With PBEsol, we obtain for Al$_{7}$Ti (Fm-3m, cubic) a density of states N(E) averaged over approximately E$_{F}$ ± 0.2 eV of 0.655 states/eV per atom, a G$_{VRH}$ of 36.96 GPa, a VRH-averaged elastic modulus E of 98.21 GPa, a single-crystal elastic constant C11 of 139.0 GPa, a single-crystal elastic constant C12 of 73.70 GPa and a single-crystal elastic constant C44 of 40.14 GPa.

With MACE-MPA-0 (machine-learned potential), we obtain for Rh$_{6}$Ti$_{7}$ (R-3m, rhombohedral) a ΔH$_{f}$ of -0.6 eV/atom.

With LDA, we obtain for SrVAsO6 (P312) (on the lattice of BaVAsO6) a calculated VBM–CBM gap of 1.6 eV.

Calculations on CaIrPtSn$_{4}$Sr (Amm2, orthorhombic) (+1% biaxial strain parallel to (001)) with HISS yield a calculated VBM–CBM gap of 0.0 eV.

Calculations on Al$_{2}$Cu$_{4}$InS$_{4}$ScSe$_{4}$ (C2, monoclinic) (-1% biaxial strain parallel to (100)) with PBEsol yield a reciprocal of the direction-averaged inverse hole effective mass of 0.443 mₑ, an E(ε) − E(0) of 1.449 meV atom⁻¹ and an average in-plane stress (σ$_{xx}$ + σ$_{yy}$)/2 (tensile > 0) of -1.046 GPa.

With PBEsol, we obtain for In$_{2}$O$_{5}$Pb$_{3}$Se (P4/mmm, tetragonal) a cell volume per atom of 17 Å3/atom.

With LDA, we obtain for CLaSi$_{2}$V$_{2}$ (P4/mmm, tetragonal) (shear strain of +2.4% between the [100] and [001] directions) a density of states N(E) averaged over approximately E$_{F}$ ± 0.2 eV of 0.624 states/eV per atom.

With rVV10, we obtain for C8H7BrS2 (P-1) an average electron effective mass of 2.85 mₑ.